DFT results

With r²SCAN+rVV10, we obtain for a surface N atom (bonded to 2 H and Si, and to Al of the adsorbate; donating an H bond to N; level with the adsorbate-free surface's top heavy atom; one of 2 alike) beside the adsorbed product of the step N-H* + AlMe3 → N-AlMe2* + CH4 on β-Si3N4(0001) with 6.0 NH2 and 6.0 NH per nm² (coverage 0.67 per nm²) (remark: the product may have lower forms) a bond length N-H of 1.02 Å, a bond length N-Si of 1.77 Å, a bond length N-Al (to the adsorbate) of 2.30 Å and a hydrogen-bond length from H to its acceptor (donated to N) of 2.23 Å.